Compound	Symmetry	System	Method	Remark	Density of states within about 0.2 eV of the Fermi level [states/eV per atom]
Ti3MoGa2	P4/mmm	(110) slab, 9.0 Å film	HSEsol	-	0.601
TiNbVIr	F-43m	(110) slab, 8.7 Å film	SOGGA	-	1.058
TaNb2W3	P4/mmm	-	HSE03	-	0.653
Ca3IrAl3Si2	P-62m	-	PBEsol	doubtful	0.686